Computed values

[rev-vdW-DF2] α-cristobalite SiO2(101) with 4.9 single silanols per nm², band of the Si-O stretch of OH bonded to Hf and Si (one mode per cell) at the reacting site before the step O-HfCl3* + H2 → O-HfHCl2* + HCl (earlier: HfCl4 binds at O-H and loses Cl as HCl), 1.6 nm² cell: mean length of the stretching bonds = 1.688 Å